{"compound": "gallium nitride", "system": "Cu-on-Ga substitution, net spin 1 μB at charge -1 and 0 μB at charge -2", "method": "HSE06 + one-dimensional multiphonon theory", "remark": "other routes probably dominate; such values missed their lab check badly, and real capture can be far faster", "direct MPE electron capture cross section at 300 K (initial charge -1) [cm²]": 3.1e-19, "direct MPE electron capture cross section at 150 K (initial charge -1) [cm²]": 1.3e-19, "direct MPE electron capture cross section at 450 K (initial charge -1) [cm²]": 4.3e-19, "direct multiphonon rate coefficient for electron capture at T = 300 K into the defect with initial charge q = -1 [cm³/s]": 8.2e-12, "activation energy of the electron capture cross-section near 300 K, charge state -1 [eV]": 0.02}
{"compound": "reaction Ir(CH2CHCHCH2)Cp(g) + 15/2 chd(g) → Ir(s) + 17/2 C6H6(g) + 4 H2(g) + 3 CH4(g)", "system": "chd: 1,3-cyclohexadiene", "method": "CCSD(T) with measured sublimation enthalpies", "ΔHr at 298 K [eV]": -5.73}
{"compound": "InGaZnO4", "space_group": "P2/m", "system": "Li on Zn's site next to a vacancy of O, with its cations ordered, in its lowest form at each charge", "method": "HSE06", "remark": "not checked against measurements", "variation in defect formation energy with Fermi level at the top of the valence band, charge state -1, isotropic volume change of -1.5% [meV]": -71, "variation in defect formation energy with Fermi level at the top of the valence band, charge state -1, isotropic volume change of +1.5% [meV]": 50, "ΔE_form (-2% biaxial strain, (001) plane, q = -1, EF at VBM) [meV]": -41, "ΔEf (q = -1, EF = E_VBM) at -1% strain under uniaxial stress along [100] [meV]": -21, "ΔEf (q = -1, EF = E_VBM) at +1% strain under uniaxial stress along [100] [meV]": 10}
{"compound": "the gas-phase reaction Sn(NEt2)2 → Sn(NHEt)(NEt2) + C2H4", "method": "transition-state theory on ωB97M(2)//PBE0-D3(BJ)", "remark": "not checked against measurements", "base-10 logarithm of the high-pressure limiting rate constant (in s⁻¹) at 200 °C": -15.3, "base-10 logarithm of the high-pressure limiting rate constant (in s⁻¹) at 300 °C": -10.3, "base-10 logarithm of the high-pressure limiting rate constant (in s⁻¹) at 400 °C": -6.7}
{"compound": "bare NiSi(010), in the setting Pnma, whose b is the shortest axis", "system": "Cl atom (bonded to Hf, and to Ni of the surface; one of 2 alike) of intact adsorbed HfCl4, coverage 0.89 per nm²", "method": "PBEsol ΔSCF on r2SCAN+rVV10 geometries", "remark": "not checked against measurements; the thin slab distorts; the surface is metastable, as it has a lower form", "Cl 2p3/2 CLS vs. Hf-bonded Cl in gas-phase HfCl4 (WF of the adsorbate-free surface added) [eV]": -2.41}
{"compound": "isolated system of one neutral fluorine atom and one neutral vanadium atom", "system": "lowest electronic state found, classical scattering by the repulsive part of the potential, by centre-of-mass energy", "method": "scalar-relativistic CCSD(T)", "remark": "not checked against measurements", "σMT(E = 100 eV) [Å²]": 2.16, "σMT(E = 300 eV) [Å²]": 1.25, "σMT(E = 1000 eV) [Å²]": 0.617}
{"compound": "vacancy-compensated Mg-doped Pca2₁ ZrO2, Mg on 3.12% of cation sites and vacancies on 1.56% of O sites", "system": "(111) film at 0% biaxial strain, one quasi-random Zr31MgO63 cell, single domain, axis 1 the long one and 3 along the polarization as counted from fluorite", "method": "PBEsol", "remark": "not checked against measurements", "d33,f along the film normal [pm/V]": -1.88}
{"compound": "adsorbate-free Si(001)-(2x1)", "system": "band of the bend of SiH bonded to three Si (2 modes per cell) at the reacting site after the step AsH3(g) → AsH2* + H* (at the two atoms of one dimer (bare Si and bare Si)), 2.4 nm² cell", "method": "r2SCAN+rVV10", "remark": "not checked against measurements; this method's intensities are noisy on Si and Ge, and weak ones by twofold or more; the product may have lower forms", "integrated IR absorption intensity per cell, polarised along the surface normal [km/mol]": 0.3}
{"compound": "amorphous indium gallium zinc oxide with an atomic ratio of In:Ga:Zn = 2:1:1", "system": "In atom (neighbours O at 2.06, 2.09, 2.11 and 2.32 Å; nearest metal Ga at 3.13 Å; 1.92 Å from the defect) with the most spin in its sphere at an O vacancy (charge +1; the missing O was bonded to 4 In; nearest metals In at 1.9 Å, In at 2.3 Å, In at 2.5 Å, In at 2.7 Å and In at 3.6 Å)", "method": "LAK on r2SCAN geometries", "remark": "a learned potential made the glass; this form is never the stable one in HSE06", "integrated s spin density within the atom's PAW sphere [electrons]": 0.083, "np↑ − np↓ within the atomic PAW sphere [electrons]": 0.082, "net spin of d character in the atom's projector augmented-wave sphere [electrons]": 0.003}
{"compound": "amorphous indium gallium zinc oxide with an atomic ratio of In:Ga:Zn = 3:1:1", "system": "O atom (bonded to 2 In, 1 Ga and 1 Zn; 2.24 Å from the defect) at an O vacancy (charge +2; the missing O was bonded to 2 In and 2 Zn; nearest metals Zn at 2.2 Å, In at 2.4 Å, In at 2.5 Å, Zn at 2.7 Å and Ga at 3.4 Å)", "method": "r2SCAN", "remark": "such values missed their lab check; a learned potential made the glass", "nuclear quadrupole coupling constant C_Q of ¹⁷O [MHz]": -3.33, "EFG tensor asymmetry": 0.88}
{"compound": "reaction Ru(acac)2(CO)2(g) + 3 N2H4(g) → Ru(s) + 6 HCN(g) + 6 CO(g) + 10 H2(g)", "system": "acac: acetylacetonate", "method": "CCSD(T) with measured sublimation enthalpies", "ΔHr at 298 K [eV]": 9.43}
{"compound": "tetragonal (P42/nmc) Hf0.5Zr0.5O2 with Sc on 12.5% of the cation sites and compensating vacancies on 3.12% of the O sites", "system": "clamped to the polar phase's (001) plane at -2% biaxial strain, in its own lowest orientation, one quasi-random Hf14Zr14Sc4O62 cell", "method": "r2SCAN", "remark": "not checked against measurements; the tetragonal cell is distorted, and is tetragonal only on average", "ε∞ (mean)": 4.81}
{"compound": "amorphous Si3N4 with 4.3 NH2 and 4.3 NH per 100 Å² of surface", "system": "MoCl5 adsorbed on a full inhibitor layer of HCOOH (bound by HCOOH + NH2* → CHO2* + NH3; 4.3 per nm²), less one molecule per cell,, 1.16 nm² cell, gas at 10 Pa", "method": "transition-state theory on HSE06-D3(BJ)//r2SCAN+rVV10", "remark": "not checked against measurements; one patch of a glass that a learned potential made; the slab has a lower form; with estimated vibrations", "log10 of the equilibrium fractional coverage of the molecular (non-dissociated) precursor state at 400 °C, ignoring its reactions": -3.4}
{"compound": "F-transfer step from adsorbed CF3C(O)O to the Rh(211) surface, CF3C(O)O* → CF2C(O)O* + F*", "method": "optB88-vdW//rev-vdW-DF2", "remark": "not checked against measurements", "reaction energy with each species adsorbed separately [eV]": -0.34}
{"compound": "regular O atom near the amorphous Al2O3/bixbyite In2O3(001) heterojunction", "system": "1.9 Å into the amorphous Al2O3 from interface 1, total charge +1, reaction: O-H → H on another O, sought towards the channel's middle", "method": "HISS", "remark": "one path at one site in one model; the reactants have a lower arrangement; the products have a lower arrangement; not checked against measurements", "EFS − EIS [eV]": -0.31}
{"compound": "α-cristobalite SiO2(101) with a single-silanol density of 4.9 nm⁻²", "system": "band of the twist of CH2 bonded to C and Si (mixed with the rock of CH3 bonded to C; the lower in wavenumber of 2 such; one mode per cell) at the reacting site after the step O-H* + Si(nPr)(OMe)3 → O-Si(nPr)(OMe)2* + MeOH, 1.6 nm² cell", "method": "PBEsol", "remark": "not checked against measurements; the product may have lower forms; rough, from few k-points", "IIR per cell (in-plane, x + y) [km/mol]": 18}
{"compound": "hafnon (hafnium silicate)", "system": "In(i) diffusion, path: the lowest for long-range travel along one line, charge +3", "method": "HSE06", "remark": "a rival form or path lies close; not checked against measurements", "migration volume (positive if pressure raises the barrier) [Å^3]": -0.1, "strain derivative of the migration barrier for biaxial strain in the (001) plane (tensile positive) [meV/%]": -248, "strain derivative of the migration barrier for uniaxial stress along [100] (tensile strain positive) [meV/%]": -118}
{"compound": "amorphous In2O3", "system": "O atom (bonded to 3 In; 3.42 Å from the defect) at interstitial H (charge +1; as a hydroxyl; nearest metals In at 2.5 Å, In at 2.6 Å, In at 2.7 Å, In at 2.8 Å and In at 3.0 Å)", "method": "r2SCAN", "remark": "not checked against measurements; a learned potential made the glass; without the cell's charged background, about 0.2 eV higher per unit of positive charge; with the core hole its sign may differ", "initial-state contribution to the O 1s binding energy shift from the average over O atoms in the defect-free film [eV]": -0.06, "defect-induced initial-state shift in the O 1s binding energy of the same atom [eV]": -0.10}
{"compound": "gaseous ZrF2Cl⁺", "system": "singlet, cation of: chlorodifluorozirconium", "method": "ωB97X-D3(BJ)", "mode 1 harmonic frequency (6 modes sorted low to high) [cm-1]": 111, "mode 2 harmonic frequency (6 modes sorted low to high) [cm-1]": 143, "mode 3 harmonic frequency (6 modes sorted low to high) [cm-1]": 175, "mode 4 harmonic frequency (6 modes sorted low to high) [cm-1]": 490, "mode 5 harmonic frequency (6 modes sorted low to high) [cm-1]": 759, "mode 6 harmonic frequency (6 modes sorted low to high) [cm-1]": 763}
{"compound": "4H-silicon carbide", "system": "Be-on-Si substitution, on the hexagonal site of Si, net spin 1 μB at charge -1 and 0 μB at charge -2", "method": "HSE06", "remark": "the carrier changes its orbital on the way; such barriers missed their lab check, and real ones can be far lower", "classical activation energy for electron capture at charge -1, from the CC diagram [eV]": 0.58, "activation barrier for capture of an electron at charge -1, Marcus model [eV]": 0.79, "Marcus activation energy for hole capture by the defect in charge state -2 [eV]": 0.11}
{"compound": "cubic purple plague", "space_group": "No. 225", "system": "Au self-interstitial", "method": "PBEsol + defect scattering theory", "remark": "not checked against measurements; spin-orbit coupling would change it", "specific residual resistivity (dilute limit) [μΩ cm per at.%]": 4.00}
{"compound": "an O vacancy holding one H in amorphous In-W oxide (In:W = 14:1)", "system": "charge +1, with H bonded to W at 1.78 Å, and 2.41 Å from the nearest O", "method": "r2SCAN", "remark": "a learned potential made the glass; this method's wavenumbers just missed their lab check", "highest hydrogen mode frequency, harmonic [cm-1]": 1696, "QB(H) [e]": -0.42}
{"compound": "an O vacancy near the interface of amorphous Al2O3 on amorphous InGaZn4O7", "system": "1.4 Å into the amorphous InGaZn4O7 from interface 2, at a site bonded to 2 In + 2 Zn", "method": "HSE06", "remark": "one site in one model", "net magnetic moment (spin only) in charge state +2 [μ_B]": 0.00, "minimum indium–indium separation across the vacancy in the +2 charge state [Å]": 3.26}
{"compound": "substitutional N on the O site in amorphous In-Zn-O (In:Zn = 5:1)", "system": "Fermi level at the conduction band minimum, against ½N2 and ½O2", "method": "DD-PBE0", "remark": "a learned potential made the glass; not checked against measurements, and a related check on crystals missed", "root-mean-square deviation of the formation energy from its site average, charge +1 [eV]": 0.43, "root-mean-square deviation of the formation energy from its site average, charge -1 [eV]": 0.26}
{"compound": "H in place of one Al atom 4.9 Å below the Al/Sc-terminated Al3Sc(111) surface", "system": "H sits at the side of the vacancy, whose formation is included", "method": "RPBE on rescaled rev-vdW-DF2 geometries", "remark": "the same calculation in rev-vdW-DF2 missed its lab check on pure metals", "substitution energy (H taken from gaseous ½ H2, Al returned to solid Al) [eV]": 1.65}
{"compound": "Mo", "space_group": "Im-3m", "system": "Al-Al pair (Al on Mo's site), 108-site supercell, 5.23 Å apart, on lattice sites 5.23 Å apart, sharing 2 host neighbours", "method": "r2SCAN", "relaxation volume change ΔV_rel on pairing [Å^3]": 0.0, "maximum displacement d_max of the host atoms [Å]": 0.05, "q_Bader(Al) [e]": 1.04, "minimum Al-Mo distance [Å]": 2.76, "off-centre shift of aluminum relative to its lattice site [Å]": 0.00}
{"compound": "additional tin atom in the amorphous InGaZnO4 matrix", "system": "charge +4, mean over cells", "method": "r2SCAN+rVV10 on r2SCAN geometries", "remark": "not checked against measurements; a learned potential made the glass; a lower path may be missing", "overall barrier to travel 10 Å from the most stable position [eV]": 3.73}
{"compound": "non-crystalline In-Ga oxide of metal composition In:Ga = 1:2", "system": "Ga atom (bonded to 5 O; 3.49 Å from the defect) at an O vacancy (charge 0; the missing O was bonded to 1 In and 2 Ga; nearest metals Ga at 1.6 Å, Ga at 1.7 Å, In at 2.2 Å, In at 3.3 Å and Ga at 3.5 Å)", "method": "LAK on r2SCAN geometries", "remark": "such values missed their lab check; a learned potential made the glass", "⁷¹Ga quadrupole coupling C_Q (eQV_zz/h) [MHz]": -10.0}
{"compound": "Ni_4 on clean W-terminated WC(0001)", "system": "lowest flat-lying form", "method": "r2SCAN+rVV10", "shortest Ni-Ni distance in the cluster [Å]": 2.53, "shortest distance to a surface W atom [Å]": 2.38, "Bader net charge on the supported cluster (positive = electron-deficient) [e]": -1.45, "cluster net spin magnetic moment from Hirshfeld analysis [μ_B]": 0.0, "E_adh, frozen free-cluster reference (positive = bound) [eV]": 13.13}
{"compound": "amorphous silicon oxycarbide with 9% C and no H (modelled as Si42C10O64)", "system": "one CH4 molecule, at one cell's lowest site, centred 3.49 Å from the nearest atom of the undisturbed glass, closest contact H to O 2.76 Å, at rest", "method": "r2SCAN+rVV10", "remark": "the glass is a bond-switching model", "QTAIM charge of the molecule [e]": 0.00, "longest molecular bond length [Å]": 1.093, "maximum atomic displacement of the glass [Å]": 0.01, "glass strain energy [eV]": 0.00}
{"compound": "clean W(110) surface", "system": "MoOF4 adsorbed on a full inhibitor layer of bis(dimethylamino)dimethylsilane (bound by SiMe2(NMe2)2 → SiC4H12N* + C2H6N*; 1.3 per nm²), 1.48 nm² cell", "method": "optB88-vdW//r2SCAN+rVV10", "remark": "not checked against measurements", "adsorption energy of the intact molecule, negative when bound [eV]": -1.46}
{"compound": "SiI2CH3(ads) → SiICH3(ads) + I(ads) on Si-terminated tetragonal WSi2(112)", "method": "optB88-vdW//rev-vdW-DF2", "remark": "the same calculation in rev-vdW-DF2 missed its lab check", "activation barrier relative to the adsorbed reactant [eV]": 0.39}